Calculated properties

| Formula | Symmetry | System | Method | Remark | Result | experiment |
|---|---|---|---|---|---|---|
| Ga3 In3 Se1 Te5 | Cm, #8 | nanosheet, 1-layer | r2SCAN+D3(BJ) | doubtful | E_vac − E_CBM 3.6 eV | - |
| ordered CSi₀.₅Ge₂.₅ | Pm, #6 | - | WC | doubtful: it includes the strain energy of another functional's geometry | mixing energy relative to CSi₃ and CGe₃ in the Pmmn structure 4.616 meV atom⁻¹ | - |
| Mg1 Rh5 Zr4 (101) surface | P4/mmm, #123 | film 12.7 angstroms in thickness | hybrid DFT (HSE06) | doubtful: it includes the strain energy of another functional's geometry | E_surf 2.0 J m-2 | - |
| ordered Hg₀.₂₅Zn₀.₇₅Te | Pm, #6 | V(Te)[0] (site 4 of 4), supercell of 32 atoms | DFT (r2SCAN) | - | computed max. energy gap near E_F 1.325 eV; computed E_LUMO − E_HOMO 1.325 eV | - |
| WMo3Se2Te6 | Cm | neutral Se-on-Te antisite (site 4 of 6), 24-atom cell | r2SCAN+rVV10 | - | average outward movement of the atoms coordinating the defect site -0.042 angstrom; maximum displacement of a host atom from its unrelaxed position 0.043 angstrom | - |
| Fe1 Ir1 Ti2 | P4/mmm, #123 | - | DFT-PBEsol | - | atomic volume 14 A^3/atom | - |
| Co3 Ga1 Mn2 | P3̄m1, #164 | Mn(Co)[0] (next to 3 Ga and 5 Mn), 36-atom supercell, referenced to the pure elements | PET-OMat-S (machine-learned potential) | - | E_form 0.4 eV | - |
| Ca1 Pd1 Zn11 | P1̄, #2 | Cu(Zn) (next to 1 Ca, 1 Pd and 12 Zn), substituted fraction x = 1/22 | DFT (r2SCAN) | - | cell length a 5.094 angstrom; cell length b 6.697 angstrom; c lattice constant 6.781 angstrom; mean dopant-site bond length (CN = 14) 2.849 angstrom; per-atom volume change ΔV/V_0 -0.709 % | - |
| lead(II,IV) oxide (Pb₃O₄) | P4₂/mbc, #135 | Ag(Pb) (6-fold site), substituted fraction x = 1/12 | hybrid DFT (HSE06) | - | computed max. energy gap near E_F 1.548 eV; computed E_LUMO − E_HOMO 0.000 eV | Pb3O4 (P42/mbc): band gap = 2.1 eV (n-type) |
| Ag3Zn6GaB2O12 | I222 | - | MACE-MPA-0 (machine-learned potential) | - | formation energy -1.5 eV per atom | - |
| Cd3 Mg1 S6 Zn2 (101̄0) surface | P31m, #157 | film 12.0 angstroms in thickness | HSE12 | - | computed E_g 3.5 eV | - |
| Cl1 Ni1 O3 Sr2 | - | film, in (100) orientation,, ≈8-Å-thick layer | DFT-PBEsol | - | cell length a 3.790 angstrom; cell length b 14.49 angstrom; mean nearest-neighbour distance 2.188 angstrom; separation of the outermost nuclei along the surface normal 6.313 angstrom | - |